DFT results

When GeSnTe$_2$ (010) (Cm) (6.5 Å slab) is calculated with DFT (PBEsol), the surface energy per unit area is 0.43 J m⁻².

We ran DFT (PBE) on the (010) surface of Ag2CdSn (P21/m) (4.8 Å film) and found that its work function φ is 4.16 eV.

We ran DFT (PBE) on the (100) face of Ag$_2$CuSn intermetallic (Pmmn) (4.7 Å slab) and found that its mean nearest-neighbour distance is 2.820 Å, its slab thickness d between the centres of the outermost atoms is 2.641 Å and its minimum distance between any two atoms is 2.812 Å.

When a sheet of InSb3Se4Te2 is calculated with HSE06 hybrid DFT (remark: doubtful), the electron affinity (EA) is 4.66 eV.

We ran r2SCAN meta-GGA on Br substituting for S (4-fold site) in LaMo6S8 (R-3) (1 in 16) and found that its unit-cell edge length a is 9.314 Å, its cell length c is 11.52 Å, its mean distance between the dopant and its 4 nearest neighbours is 2.696 Å and its relative change in volume per atom is 1.887 %.

When Ru$_7$Au intermetallic (C2/m) (close dopant pair) is calculated with DFT (PBEsol), the DOS within ~0.4 eV of E$_F$ is 0.959 states/eV per atom and the pairwise interaction energy ΔE$_{int}$ (positive = repulsive) is -0.263 eV.

When cubic dimagnesium silicide (111) (18.3 Å slab) is calculated with DFT (PBE), the calculated lowest direct bandgap is 1.463 eV. As measured, bulk Mg2Si (antifluorite, Fm-3m) has a smallest direct gap of 2.27 eV (E0 transition at k = 0, tentative assignment, electroreflectance).

We ran rev-vdW-DF2 on a neutral iron-site vacancy in tetragonal ferrous telluride (32-atom cell, Te-rich growth conditions) and found that its formation energy is 0.53 eV.

When O$_8$ScSi$_2$Ta (I$\bar{4}$m2) is calculated with DFT-LDA, the E$_f$ is -3.47 eV atom⁻¹.

We ran DFT (PBEsol) on a neutral tungsten-site vacancy in TaWSi$_4$ (tantalum tungsten silicide) (Cmmm) (36-site supercell) and found that its DOS within ~0.4 eV of E$_F$ is 0.337 states/eV per atom.

When Cs$_2$HgO$_2$ (cesium mercury oxide) (I4/mmm) is calculated with HSE06@PBE, the calculated lowest direct bandgap is 3.675 eV.

We ran DFT (PBE) on the (100) face of platinum dialuminide (PtAl$_2$) (I4/mcm) (6.1 Å slab) (remark: doubtful) and found that its DOS within ~0.2 eV of E$_F$ is 0.486 states/eV per atom.